Computed values

r²SCAN gives a defect pair of Ca replacing Al and N replacing O (Ca_Al–N_O) in alpha-aluminum(III) oxide (ground-state configuration in each charge state) (remark: the pair may not be bound; not checked against measurements) a transition level above valence band (-1/-2) of 3.42 eV, a pressure coefficient of the transition level's height above the valence band (-1/-2) of 12 meV/GPa and a pressure coefficient of the transition level's depth below the conduction band (-1/-2) of 37 meV/GPa.
r²SCAN with HSE06 band edges + a polaron self-interaction correction gives K on Mg's site in MgZn7Se8 (F-43m) (an ordered alloy) (remark: the host's gap may be too narrow; this method missed its lab check) a transition level above valence band (0/-1) of 0.97 eV and a transition level below conduction band (0/-1) of 1.53 eV.
DD-r²SCAN predicts that a defect pair of Sr replacing Hf and W replacing Hf (Sr_Hf–W_Hf) in baddeleyite-type hafnium(IV) oxide (ground-state configuration in each charge state) (remark: not checked against measurements) has a transition level above valence band (0/-1) of 3.69 eV, a pressure coefficient of the transition level's height above the valence band (0/-1) of 7 meV/GPa and a pressure coefficient of the transition level's depth below the conduction band (0/-1) of 1 meV/GPa.
r²SCAN predicts that a defect pair of Be replacing In and N replacing P (Be_In–N_P) in zinc-blende indium monophosphide (ground-state configuration in each charge state) (remark: the pair may not be bound; one charge would lose its carrier to a band) has a transition level above valence band (+2/-1) of -0.17 eV, a pressure coefficient of the transition level's height above the valence band (+2/-1) of -137 meV/GPa and a pressure coefficient of the transition level's depth below the conduction band (+2/-1) of 223 meV/GPa.
G0W0 from r²SCAN + r²SCAN relaxation energies gives Bi replacing Y (Bi_Y) in YAl₃N₄ (Cm) (atomically ordered alloy) (remark: spin-orbit coupling matters here, and is left out; a charge may not be stable; the host's gap may be too narrow; not converged with the cell's size; not checked against measurements) a transition level above valence band (0/-1) of 3.75 eV.
DD-r²SCAN gives a P vacancy (V_P) in 3C-gallium monophosphide (total spin moment of 1 μB in the +2 charge state and 0 μB in the +1 charge state) (remark: one charge is never the lowest (negative U)) a transition level above valence band (+2/+1) of 0.14 eV and a transition level below conduction band (+2/+1) of 2.21 eV.
r²SCAN predicts that Y replacing Ca (Y_Ca) in fluorite calcium difluoride (total spin moment of 0 μB in the +1 charge state and 1 μB in the 0 charge state) (remark: one charge is never the lowest (negative U); this method missed its lab check) has a transition level above valence band (+1/0) of 7.65 eV and a transition level below conduction band (+1/0) of 0.38 eV.
r²SCAN with HSE06 band edges predicts that Au on Al's site in GaAl7N8 (Cm) (an ordered alloy, on the 2a site with 4 N neighbours at a mean 1.90 Å) (remark: spin-orbit coupling matters here, and is left out; less sure for a partly filled d or f shell; a charge may not be stable; the host's gap may be too narrow) has a transition level above valence band (+2/+1) of 0.21 eV and a transition level below conduction band (+2/+1) of 5.02 eV.
r²SCAN gives O interstitial in an amorphous In-Zn mixed oxide (In:Zn = 1:1 by moles of metal) (where, in charge state 0, a peroxide bond joins an O lying 1.96 and 2.09 Å from two Zn atoms to an O lying 2.06 Å from Zn and 2.13 Å from In) (remark: a learned potential made the glass; not checked against measurements, and a related check on crystals missed; one site in one model) a transition level above valence band (0/-2) of 0.49 eV.
DD-r²SCAN predicts that a defect pair of Ag replacing Zn and a Zn vacancy (Ag_Zn–V_Zn) in wurtzite zinc monoxide (total spin moment of 1 μB in the 0 charge state and 0 μB in the -1 charge state) has a transition level above valence band (0/-1) of 1.24 eV and a transition level below conduction band (0/-1) of 2.11 eV.
r²SCAN gives an As vacancy (V_As) in cubic boron monoarsenide (total spin moment of 0 μB in the +1 charge state and 1 μB in the 0 charge state) (remark: the same atoms are lower as another defect; this method missed its lab check) a transition level above valence band (+1/0) of 0.50 eV and a transition level below conduction band (+1/0) of 0.88 eV.
r²SCAN with HSE06 band edges + a hydrogenic model with r²SCAN's band mass predicts that Er on Zn's site in zinc-blende ZnSe (F-43m) (remark: the host's gap may be too narrow; this method missed its lab check; 4f levels left out) has a transition level above valence band (+1/0) of 2.40 eV and a transition level below conduction band (+1/0) of 0.02 eV.
DD-r²SCAN predicts that a defect pair of Mg replacing Si and P replacing C (Mg_Si–P_C) in 4H-carborundum (on the quasi-cubic site of C and the quasi-cubic site of Si, net spin 2 μB at charge +1 and 1 μB at charge 0) (remark: the spin is unsure) has a transition level above valence band (+1/0) of 0.60 eV and a transition level below conduction band (+1/0) of 2.90 eV.
DD-RSH-CAM gives Cd replacing Al (Cd_Al) in ordered AlSb₀.₅As₀.₅ (P-4m2) (atomically ordered alloy) (remark: spin-orbit coupling matters here, and is left out; not converged with the cell's size; may be too deep; a less sure level; this method missed its lab check) a transition level above valence band (0/-1) of 0.47 eV and a transition level below conduction band (0/-1) of 0.96 eV.
DD-r²SCAN gives a defect pair of an O vacancy and a H interstitial (V_O–Hᵢ) in α-quartz silicon(IV) oxide (total spin moment of 0 μB in the +1 charge state and 1 μB in the 0 charge state) (remark: one charge is never the lowest (negative U)) a transition level above valence band (+1/0) of 6.89 eV and a transition level below conduction band (+1/0) of 3.69 eV.
PBEsol on r²SCAN geometries predicts that interstitial Ag in amorphous GeSe (mean of per-cell minimum-energy sites) (remark: not checked against measurements; a learned potential made the glass; a charge between them is left out, as it didn't stay on the guest) has a transition level above valence band (+1/-1) of 0.31 eV.
HSE06 predicts that a defect pair of an As substitutional and a Cl interstitial (As_Si–Clᵢ) in c-elemental silicon (total spin moment of 0 μB in the +2 charge state and 1 μB in the +1 charge state) (remark: one charge is never the lowest (negative U); the pair isn't bound at some charges) has a transition level above valence band (+2/+1) of 0.60 eV and a transition level below conduction band (+2/+1) of 0.54 eV.
r²SCAN predicts that a defect pair of F replacing O and Y replacing Ge (F_O–Y_Ge) in alpha-quartz germanium(IV) oxide (ground-state configuration in each charge state) (remark: not checked against measurements) has a transition level above valence band (+1/0) of 0.45 eV, a pressure coefficient of the transition level's height above the valence band (+1/0) of 52 meV/GPa and a pressure coefficient of the transition level's depth below the conduction band (+1/0) of -10 meV/GPa.
HSE06 predicts that N on O's site next to W on In's site in bixbyite In2O3 (Ia-3) (in its lowest form at each charge) (remark: the pair may not be bound; not checked against measurements) has a transition level above valence band (+4/+2) of 0.55 eV.
HSE06 gives a defect pair of B replacing Al and a N vacancy (B_Al–V_N) in wurtzite aluminium nitride (P6₃mc) (total spin moment of 1 μB in the 0 charge state and 0 μB in the -1 charge state) a transition level above valence band (0/-1) of 4.73 eV and a transition level below conduction band (0/-1) of 0.86 eV.
r²SCAN with HSE06 band edges gives Co replacing In (Co_In) in ordered In₀.₅Al₀.₅P (P-4m2) (remark: less sure for a partly filled d or f shell; a charge may not be stable; this method missed its lab check) a transition level above valence band (-1/-2) of 2.19 eV and a transition level below conduction band (-1/-2) of 0.07 eV.
DD-r²SCAN gives a N interstitial (Nᵢ) in ordered Hf₀.₅Zr₀.₅O₂ (Pc) (μ_tot(q = +3) = 0 μB, μ_tot(q = +2) = 1 μB, q = +2 in a metastable atomic configuration) a transition level above valence band (+3/+2) of 1.82 eV and a transition level below conduction band (+3/+2) of 4.51 eV.
G0W0 from r²SCAN + r²SCAN relaxation energies predicts that Ir replacing Mg (Ir_Mg) in rutile magnesium difluoride (remark: spin-orbit coupling matters here, and is left out; less sure for a partly filled d or f shell; the host's gap may be too narrow; not converged with the cell's size; not checked against measurements) has a transition level above valence band (+1/0) of 7.09 eV.
r²SCAN with HSE06 band edges predicts that a C interstitial (Cᵢ) in zinc-blende ZnS (remark: a lower state may be missing; a charge may not be stable; the host's gap may be too narrow) has a transition level above valence band (+2/+1) of 0.54 eV and a transition level below conduction band (+2/+1) of 2.84 eV.